Simulation summary

When HgAg2Yb3Ge3 (Amm2, orthorhombic) is calculated with HSE12s, the DOS within ~0.4 eV of E_F is 0.461 states/eV per atom. When RuNb11 (Immm, orthorhombic) (-1.5% uniaxial strain along [010]) is calculated with r2SCAN, the DOS within ~0.4 eV of E_F is 1.072 states/eV per atom, the elastic strain energy is 2.784 meV atom⁻¹ and the uniaxial stress (+ tensile, − compressive) is -3.003 GPa. We ran rev-vdW-DF2 on W4VB6 (Cmmm) (on the lattice of Ta4VB6) and found that its DOS within ~0.4 eV of E_F is 0.450 states/eV per atom. We ran HSE06 on ordered Ga2CS0.5Te0.25Se0.25 (Imm2, orthorhombic) (on the lattice of Sc8C4S2TeSe) and found that its DOS within ~0.4 eV of E_F is 0.131 states/eV per atom. When Fe3MnPtNi7 (Pmmm) is calculated with PBEsol, the DOS within ~0.4 eV of E_F is 0.925 states/eV per atom, the electron spin polarization in an energy window around E_F is -45.82 %, the modulus of rigidity (Hill average) is 101.7 GPa, the Young's modulus (Voigt–Reuss–Hill average) is 262.9 GPa, the maximum local spin moment is 3.058 μ_B and the Voigt-Reuss-Hill Poisson ratio ν_VRH is 0.293. We ran SOGGA on Co3NbGe2 (P6_3/mmc, hexagonal) and found that its DOS within ~0.4 eV of E_F is 0.716 states/eV per atom, its electron spin polarization in an energy window around E_F is 2.80 % and its maximum local spin moment is 0.060 μ_B. When Pd11Mn (Immm, orthorhombic) is calculated with PBEsol (remark: not the ground state), the DOS within ~0.4 eV of E_F is 1.456 states/eV per atom, the electron spin polarization in an energy window around E_F is 9.02 %, the modulus of rigidity (Hill average) is 60.19 GPa, the Young's modulus (Voigt–Reuss–Hill average) is 163.8 GPa, the maximum local spin moment is 3.879 μ_B and the Voigt-Reuss-Hill Poisson ratio ν_VRH is 0.361. When ordered SnS0.2SeTe0.8 (P3m1, trigonal) (+1% biaxial strain in the (0001) plane) is calculated with HSE06+D3(BJ), the DOS within ~0.4 eV of E_F is 0.132 states/eV per atom. When AuMn3N (P-4m2, tetragonal) is calculated with PBEsol, the DOS within ~0.4 eV of E_F is 0.906 states/eV per atom and the maximum local spin moment is 2.936 μ_B. We ran vdW-DF-C09 on Pb2P3O10 (Cm, monoclinic) and found that its DOS within ~0.4 eV of E_F is 0.354 states/eV per atom. When Al12W (Im-3, cubic) is calculated with r2SCAN, the DOS within ~0.4 eV of E_F is 0.315 states/eV per atom. When ZnLi3Co8Ge4 (I4/mmm, tetragonal) is calculated with LDA, the DOS within ~0.4 eV of E_F is 0.714 states/eV per atom. When FeLaSe3 (Pnma, orthorhombic) (no spin) is calculated with r2SCAN, the DOS within ~0.4 eV of E_F is 1.044 states/eV per atom and the energy relative to the ferromagnetically initialized state is 1156 meV per Fe atom. We ran r²SCAN+rVV10 on ZrMoSeTe3 (P3m1, trigonal) and found that its DOS within ~0.4 eV of E_F is 0.287 states/eV per atom. We ran HSE06 on Al5GaN5Sb (P3m1, trigonal) (+1.5% biaxial strain in the (0001) plane) and found that its DOS within ~0.4 eV of E_F is 0.074 states/eV per atom. We ran rev-vdW-DF2 on SnMnS4 (P2/m, monoclinic) (spins ferromagnetic) and found that its DOS within ~0.4 eV of E_F is 0.276 states/eV per atom, its electron spin polarization in an energy window around E_F is -23.63 % and its maximum local spin moment is 2.796 μ_B. When CrTiHf2N4 (Imma, orthorhombic) (Imma order with 62% unlike pairs) is calculated with PBEsol, the DOS within ~0.4 eV of E_F is 0.433 states/eV per atom, the electron spin polarization in an energy window around E_F is -11.20 %, the maximum local spin moment is 1.263 μ_B and the energy difference ΔE with respect to the Cmmm ordered configuration is -11.51 meV atom⁻¹. We ran HSE06 on CoMnV6 (Cmmm, orthorhombic) (at 2.5 GPa) and found that its DOS within ~0.4 eV of E_F is 0.631 states/eV per atom. When Sn3Rh6SrP (P-6m2, hexagonal) is calculated with r²SCAN-L, the DOS within ~0.4 eV of E_F is 0.455 states/eV per atom. We ran r2SCAN on LaFeIrSi2 (F222) (I-4m2 order) and found that its DOS within ~0.4 eV of E_F is 0.496 states/eV per atom. When In8AuAg3 (I4_122, tetragonal) is calculated with HSE12 (remark: doubtful), the DOS within ~0.4 eV of E_F is 0.298 states/eV per atom. When ordered Ta0.5Nb0.5W3 (P4/mmm, tetragonal) is calculated with BEEF-vdW, the DOS within ~0.4 eV of E_F is 0.413 states/eV per atom. We ran PBEsol on Mn3Y5Sb8 (R-3m, rhombohedral) and found that its DOS within ~0.4 eV of E_F is 0.545 states/eV per atom, its electron spin polarization in an energy window around E_F is 31.35 % and its maximum local spin moment is 3.618 μ_B. We ran HSE06+D3(BJ) on WNbS2Se2 (P-3m1, trigonal) and found that its DOS within ~0.4 eV of E_F is 0.304 states/eV per atom.